Simulation summary

A Ga atom (bonded to 4 O; 4.00 Å from the defect) at an O vacancy (charge +2; the missing O was bonded to 1 In, 1 Ga and 1 Zn; nearest metals Zn at 1.8 Å, In at 2.3 Å, Ga at 2.5 Å, Ga at 3.5 Å and In at 4.0 Å) in low-density amorphous structure of InGaZnO4 at 5.24 grams per cubic centimetre was studied in HSE06 on r2SCAN geometries (remark: such values missed their lab check; a learned potential made the glass; includes a lasting rearrangement of the glass), where its nuclear quadrupole coupling constant C_Q of ⁷¹Ga equals 25.9 MHz.
A Ga atom (bonded to 4 O; 3.77 Å from the defect) at an O vacancy holding two H (charge +2; as one H on metal and a hydroxyl; the missing O was bonded to 2 In and 1 Ga; nearest metals Ga at 1.8 Å, In at 2.3 Å, In at 2.9 Å, In at 3.7 Å and Ga at 3.7 Å) in amorphous indium gallium oxide with an atomic In:Ga ratio of 1:1 was studied in LAK on r2SCAN geometries (remark: such values missed their lab check; a learned potential made the glass), where its nuclear quadrupole coupling constant C_Q of ⁷¹Ga equals -20.8 MHz.
Within HSE06 on r2SCAN geometries, a Ga atom (bonded to 4 O at 1.82 to 1.90 Å) (the higher in coupling of 2 such) in amorphous indium gallium oxide with an atomic In:Ga ratio of 1:5 (melt-quench model no. 7, without defects) (remark: such values missed their lab check; a learned potential made the glass) is found to have a nuclear quadrupole coupling constant C_Q of ⁷¹Ga of 23.8 MHz.
A Ga atom (bonded to 4 O at 1.81 to 1.88 Å) in amorphous gallium zinc oxide with an atomic Ga:Zn ratio of 1:2 (melt-quench model no. 7, without defects) was studied in r²SCAN (remark: such values missed their lab check; a learned potential made the glass), where its nuclear quadrupole coupling constant C_Q of ⁷¹Ga equals -14.3 MHz and its quadrupolar asymmetry parameter ηQ equals 0.37.
A Ga atom (bonded to 5 O; 3.01 Å from the defect) at interstitial H (charge -1; as H on metal; nearest metals Ga at 1.6 Å, Ga at 1.8 Å, Ga at 2.8 Å, Ga at 2.8 Å and Ga at 3.0 Å) in Ga2O3 (amorphous) was studied in LAK on r2SCAN geometries (remark: such values missed their lab check; a learned potential made the glass; usually not the lowest form at this charge; includes a lasting rearrangement of the glass), where its nuclear quadrupole coupling constant C_Q of ⁷¹Ga equals -12.6 MHz.
A Ga atom (bonded to 4 O and 1 H; to 4 O without the defect; 1.82 Å from the defect) at an O vacancy with one H 2.3 Å away (charge -1; as H on metal; the missing O was bonded to 2 Ga and 1 Zn; the metals nearest to the vacant site are Zn at 1.2 Å, Ga at 1.7 Å, Ga at 2.5 Å, Ga at 3.0 Å and Ga at 3.1 Å) in amorphous gallium zinc oxide with an atomic Ga:Zn ratio of 2:1 was studied in HSE06 on r2SCAN geometries (remark: such values missed their lab check; a learned potential made the glass; metals trap two of the electrons), where its nuclear quadrupole coupling constant C_Q of ⁷¹Ga equals -5.5 MHz.
A Ga atom (bonded to 4 O at 1.82 to 1.90 Å) in amorphous Ga-Zn oxide (Ga:Zn = 1:5) (defect-free, quenched sample 7) was studied in HSE06 on r2SCAN geometries (remark: such values missed their lab check; a learned potential made the glass), where its nuclear quadrupole coupling constant C_Q of ⁷¹Ga equals 6.9 MHz.
Within r²SCAN, a Ga atom (bonded to 5 O; 2.88 Å from the defect) at interstitial H (charge +1; as a hydroxyl; nearest metals Zn at 2.3 Å, Ga at 2.3 Å, Zn at 2.8 Å, Ga at 2.9 Å and Ga at 3.0 Å) in amorphous In-Ga-Zn oxide (In:Ga:Zn = 1:3:2) (remark: such values missed their lab check; a learned potential made the glass; includes a lasting rearrangement of the glass) is found to have a nuclear quadrupole coupling constant C_Q of ⁷¹Ga of -12.4 MHz and a quadrupolar asymmetry parameter ηQ of 0.69.